Simulation summary

## CaSnN2O8 (C2/m)
PBEsol results
remark: doubtful
hole effective mass (harmonic mean over directions): 1.761 m₀

## Mg3BaTe4 (P4/mmm)
r2SCAN results
hole effective mass (harmonic mean over directions): 0.304 m₀